* ZnIn2O4 (Pnma): hybrid DFT (HSE06) calculated least direct gap 2.31 eV, calculated band gap with spin-orbit coupling 2.29 eV
* RbCe2(PO4)3 (R-3c): DFT (r2SCAN) calculated least direct gap 1.80 eV
* KFeBr3 (Pnma): hybrid DFT (HSE06) calculated least direct gap 3.87 eV
* fresnoite-type Ba2O8Si2V: hybrid DFT (HSE06) calculated least direct gap 4.14 eV
* C13H15IO4 (P1): hybrid DFT (HSE06) calculated least direct gap 4.83 eV, calculated band gap with spin-orbit coupling 4.77 eV, calculated least direct gap with spin-orbit coupling 4.82 eV
* Ag2Pb2NpO6 (C2/m): hybrid DFT (HSE06) calculated least direct gap 3.16 eV
* lithium iridium hydride Li3IrH6 (Pnma): hybrid DFT (HSE06) calculated least direct gap 4.41 eV, calculated band gap with spin-orbit coupling 4.09 eV, calculated least direct gap with spin-orbit coupling 4.22 eV
* potassium iron sulfide K3FeS3 (P21/c): hybrid DFT (HSE06) calculated least direct gap 2.89 eV
* Mg2O8Se3 (C2/c): DFT (r2SCAN) calculated least direct gap 4.47 eV
* rubidium barium osmium oxide RbBa2OsO6 (P21/c): hybrid DFT (HSE06) calculated least direct gap 1.11 eV
* Br5ClLa2 (Pm): r²SCAN+rVV10 calculated least direct gap 3.67 eV
* lanthanum samarium chromium oxide LaSmCr2O8 (I-4m2): hybrid DFT (HSE06) (remark: 4f levels left out) calculated least direct gap 2.20 eV